r²SCAN gives AgTlSnCl6 (space group P312) a directional harmonic mean hole mass ⟨1/mh*⟩⁻¹ of 1.878 mₑ and a frequency of the highest optical mode at Γ in the computed cell of 292.9 cm⁻¹.

MN15-L gives Ca4P2IBr (space group P2/m) a directional harmonic mean hole mass ⟨1/mh*⟩⁻¹ of 0.912 mₑ.

TASK predicts that Sc2S2Se (space group Immm) (remark: doubtful) has a directional harmonic mean hole mass ⟨1/mh*⟩⁻¹ of 0.389 mₑ.

r²SCAN predicts that CaSbO2Cl (space group P21/m) has a directional harmonic mean hole mass ⟨1/mh*⟩⁻¹ of 1.224 mₑ.

MGGAC gives Ba2MgS2I2 (space group I4/mmm) a directional harmonic mean hole mass ⟨1/mh*⟩⁻¹ of 0.898 mₑ.

r²SCAN gives LiCu2SbS4 (space group I-42m) a directional harmonic mean hole mass ⟨1/mh*⟩⁻¹ of 0.357 mₑ.

r2SCAN+D3(BJ) predicts that Hf3S4Se2 (space group P3m1) has a directional harmonic mean hole mass ⟨1/mh*⟩⁻¹ of 0.334 mₑ.

r²SCAN gives PbHg3S2Te2 (space group Amm2) a directional harmonic mean hole mass ⟨1/mh*⟩⁻¹ of 0.529 mₑ.